Calculated properties

r2SCAN gives Ba₂Ca₂Mg₁₅ in R-3m an electric field gradient Vzz at Ba of 1.83 ×10²¹ V/m², a (Vxx − Vyy)/Vzz at the Ba site of 0.00, an abs(CQ) for Ba of 10.4 MHz, a highest-frequency Ba NQR line of 5.21 MHz, an electric field gradient Vzz at Ca of 4.37 ×10²¹ V/m² and a (Vxx − Vyy)/Vzz at the Ca site of 0.00.
r2SCAN predicts that ScHfTaO₆ in P4₂nm has an electric field gradient Vzz at Sc of 2.21 ×10²¹ V/m², a (Vxx − Vyy)/Vzz at the Sc site of 0.15, an abs(CQ) for Sc of 11.8 MHz, a highest-frequency Sc NQR line of 2.52 MHz, an electric field gradient Vzz at Hf of 14.5 ×10²¹ V/m² and a (Vxx − Vyy)/Vzz at the Hf site of 0.66.
r2SCAN predicts that Ni2IrPdAl4 in R-3m has an electric field gradient Vzz at Ni of -0.02 ×10²¹ V/m², an electric field gradient Vzz at Pd of 1.02 ×10²¹ V/m², a (Vxx − Vyy)/Vzz at the Pd site of 0.00, an abs(CQ) for Pd of 16.3 MHz and a highest-frequency Pd NQR line of 4.88 MHz.
r2SCAN gives La₃GaOS₅ in Pnma an electric field gradient Vzz at Ga of -7.76 ×10²¹ V/m², a (Vxx − Vyy)/Vzz at the Ga site of 0.49, an abs(CQ) for Ga of 32.1 MHz, a highest-frequency Ga NQR line of 16.7 MHz, an electric field gradient Vzz at O of 0.94 ×10²¹ V/m² and a (Vxx − Vyy)/Vzz at the O site of 0.08.
r2SCAN predicts that MgZn2-type Na₂Ba has an electric field gradient Vzz at Ba of 0.46 ×10²¹ V/m², a (Vxx − Vyy)/Vzz at the Ba site of 0.00, an abs(CQ) for Ba of 2.63 MHz and a highest-frequency Ba NQR line of 1.31 MHz.
r2SCAN+rVV10 predicts that LiTlThSe3 in Cmcm has an electric field gradient Vzz at Th of -14.6 ×10²¹ V/m², a (Vxx − Vyy)/Vzz at the Th site of 0.80, an abs(CQ) for Th of 1095 MHz and a highest-frequency Th NQR line of 299 MHz.
r2SCAN+U gives KV(CO3)(PO4) in P21 an electric field gradient Vzz at K of -2.06 ×10²¹ V/m², a (Vxx − Vyy)/Vzz at the K site of 0.57, an abs(CQ) for K of 3.00 MHz, a highest-frequency K NQR line of 1.58 MHz, an electric field gradient Vzz at V of 6.58 ×10²¹ V/m² and a (Vxx − Vyy)/Vzz at the V site of 0.37.
r2SCAN predicts that CaAuIn in Pnma has an electric field gradient Vzz at Ca of 1.33 ×10²¹ V/m², a (Vxx − Vyy)/Vzz at the Ca site of 0.19, an abs(CQ) for Ca of 1.31 MHz, a highest-frequency Ca NQR line of 0.280 MHz, an electric field gradient Vzz at In of 7.36 ×10²¹ V/m² and a (Vxx − Vyy)/Vzz at the In site of 0.68.